| formula | space group | case | method | cell length a [Å] | lattice parameter b [Å] | lattice parameter c [Å] | ρ [g/cm3] | average distance from each atom to its closest neighbor [Å] | min. Ti–1NN distance [Å] |
|---|---|---|---|---|---|---|---|---|---|
| TiHfN | Cmmm, No. 65 | -2.4% uniaxial strain along [010] | DFT-PBEsol | 6.994 | 7.293 | 3.139 | 9.973 | 2.111 | 2.100 |